Calculations on a free-standing (110) slab of tetragonal (P42/nmc) HfO2 with 6 cation layers (hkl in the 3.6 × 3.6 × 5.2 Å cell setting, 2 HF/26 Å² adsorbed on each face) with r2SCAN+rVV10 (remark: not checked against measurements; it may have no barrier to the lower form; only metastable) yield an interlayer relaxation between cation layers 1 and 2 relative to the bulk (numbered from the surface, averaged over both faces) of 0.3 %, an interlayer relaxation between cation layers 2 and 3 relative to the bulk (numbered from the surface, averaged over both faces) of -0.2 % and an interlayer relaxation between cation layers 3 and 4 relative to the bulk (numbered from the surface, averaged over both faces) of 0.2 %.

With r2SCAN+rVV10, we obtain for a freestanding Hf0.5Zr0.5O2 membrane with (111) faces and 5 cation layers, derived from the polar oIII polymorph (Pca2_1) ([001] polar axis, layer-by-layer Hf/Zr ordering, peroxide-type O adsorption on both faces (4 added O per face per 45 Å²)) (remark: not checked against measurements) a deviation of the cation interplanar spacing d_1,2 from its bulk value (planes indexed from the surface with positive polarization charge) of 3.6 %, a deviation of the cation interplanar spacing d_2,3 from its bulk value (planes indexed from the surface with positive polarization charge) of 0.4 %, a deviation of the cation interplanar spacing d_3,4 from its bulk value (planes indexed from the surface with positive polarization charge) of 0.6 % and a deviation of the cation interplanar spacing d_4,5 from its bulk value (planes indexed from the surface with positive polarization charge) of 4.0 %.